First-principles data

## InGaZnO4 [P2/m], Li on Zn's site next to a vacancy of O, Ga and Zn ordered in rows, charge -1, on the O site with 1 Zn at 1.98 Å and 3 In at 2.15 to 2.17 Å
DFT (r2SCAN) results
remark: such values missed their lab check
initial-state O 1s binding-energy shift from the perfect crystal (one atom 2.2 Å from the defect's centre): -0.72 eV
initial-state O 1s binding-energy shift from the perfect crystal (mean over 2 atoms 2.3 Å from the defect's centre): -0.73 eV
initial-state O 1s binding-energy shift from the perfect crystal (one atom 3.2 Å from the defect's centre): -0.50 eV
initial-state O 1s binding-energy shift from the perfect crystal (one atom 3.7 Å from the defect's centre): -0.21 eV
initial-state O 1s binding-energy shift from the perfect crystal (mean over 2 atoms 3.9 Å from the defect's centre): -0.34 eV